First-principles data

Task: estimate the DD-PBE0 on HSE06 geometries result for iron replacing gallium paired with calcium replacing gallium (Fe_{Ga}–Ca_{Ga}) in GaN (charge 0, spin 2, about Cs symmetry, nucleus: Ga with 4 N at 1.92 to 1.96 Å, 3.25 Å from the atom with the most spin, mean of 2 alike) (remark: the sign means little, as η is near 1).
Answer: quadrupole coupling eQVzz/h of ⁶⁹Ga 14.5 MHz